When TiMnLiO₄ (space group C2/c) is calculated with PBEsol+DMFT at 600 K, paramagnetic, the largest instantaneous local moment along one axis by DMFT is 3.96 μB, the paramagnet's largest lasting local moment along one axis by DMFT is 3.9 μB and the gap of the paramagnet by DMFT is 1.3 eV. We ran r2SCAN+U on strontium molybdate(IV) (space group P2₁/m) and found that its spin polarisation of a current along its best direction is 0.0 %, its largest altermagnetic splitting is 0.00 eV, its mean altermagnetic splitting is 0.000 eV and its lead of the best altermagnetic order over the best other is -11.5 meV per magnetic atom. When NiCeGe₃ (space group Cmmm) is calculated with r2SCAN, the volume is 18.8 Å³ per atom. We ran PBE on Fe₂K₃O₄Cl (space group C222) and found that its magnetic moment is 0.00 μB per atom. We ran LDA on Cu₂LaKSb₂ (space group P-3m1) and found that its magnetic moment is 0.00 μB per atom. We ran r2SCAN on Lu₃BaKO₆ (space group C2) and found that its density is 7.27 g/cm³, its energy above competing phases is 55 meV/atom and its cohesive energy is 6.31 eV/atom. We ran r2SCAN on ScAuIn (space group P-62m) and found that its shear modulus is 55 GPa and its Young's modulus is 140 GPa. When CrFeMnS₄ (space group Imma) is calculated with r2SCAN, the magnetic moment is 0.43 μB per atom. We ran PBEsol on ZnBiO₂Cl (space group P4mm) (compare: mixture) and found that its volume in PBEsol is 17.59 Å³ per atom and its formation energy in PBEsol is -1.358 eV per atom. When W₃Te₂SeS₃ (space group Cm) is calculated with HSE06, the computed band gap is 1.16 eV. We ran r2SCAN+rVV10 on bismuth(III) oxide (space group R-3c) and found that its magnetic moment is 0.00 μB per atom. When Np₃Cs₂O₁₁ (space group P4mm) is calculated with r2SCAN, the formation energy is -2.67 eV per atom. When CrK₂F₅ (space group P4/mmm) is calculated with r2SCAN+U, the volume is 16.9 Å³ per atom. When IrMg₂ (space group I4/mmm) is calculated with PBE, the formation energy is -0.30 eV per atom. When CuGdBaTe₃ (space group Cmcm) is calculated with r2SCAN+rVV10, the shear modulus is 20 GPa and the Young's modulus is 52 GPa. We ran r2SCAN on Re₄GdGeB (space group Cmmm) and found that its largest atomic moment is 7.04 μB, its magnetisation is 0.00 T, its size of the spin polarisation at Fermi level is 6 % and its lead of parallel spins over the best other order is -1 meV per magnetic atom.